DFT results

tetragonal LaY2Pd9 (space group P4/mmm), substitutional Lu impurity at the Y site, 1 in every 4 substituted
functional: r²SCAN+SOC
remark: doubtful: it includes the strain energy of another functional's geometry
substitution energy: -0.14 eV

orthorhombic MoP2 (space group Cmc2_1), substitutional Lu impurity at the Mo site, 1 in every 12 substituted
functional: DFT-PBEsol
substitution energy: 0.65 eV

tetragonal Ti2Pt2NiCuAl2 (space group P-4m2), substitutional Ga impurity at the Ni site, 1 in every 4 substituted
functional: MACE-MPA-0 (machine-learned potential)
substitution energy: 0.82 eV

rhombohedral SnS2 (space group R-3m), substitutional Si impurity at the Sn site (site 1 of 2), 1 in every 12 substituted
functional: PET-OMAD-S (machine-learned potential)
remark: doubtful: it includes the strain energy of another functional's geometry
substitution energy: -0.13 eV

stibioclaudetite (SbAsO3) (space group P21/c), Si substituting for Sb, 1 in 8
functional: r²SCAN+D3(BJ)
substitution energy: -0.94 eV

cubic Nb3Ni (space group Pm-3n), substitutional Fe impurity at the Ni site, 1 in every 8 substituted
functional: DFT-PBEsol
substitution energy: 0.14 eV

triclinic Bi3Sb3S4Te5 (space group P1), substitutional Si impurity at the Bi site (next to 3 S and 3 Te), 1 in every 6 substituted
functional: r²SCAN+D3(BJ)
remark: doubtful
substitution energy: 0.44 eV

orthorhombic Ca2Ag4Zn3Al (space group C222), substitutional Ga impurity at the Zn site (8-fold site), 1 in every 9 substituted
functional: hybrid DFT (HSE06)
substitution energy: -0.26 eV